DFT results

Compound & Case & Functional & Remark & Distance from Al to its nearest bonded Cl neighbour [angstrom] & Largest bonded Al–Cl distance [angstrom] & Al(adsorbate)-N(surface) bond distance [angstrom] & Height relative to the topmost heavy atom of the surface before adsorption [angstrom] \\
\hline
NH/TiN(111) (1 ML, bulk-continuation N sites) & Al atom (bonded to 3 Cl, and to N of the surface) of intact adsorbed AlCl3, surface coverage 1.08 nm⁻² & r2SCAN+rVV10 & an idealized termination; a bond of the surface opens & 2.17 & 2.18 & 1.86 & 1.9 \\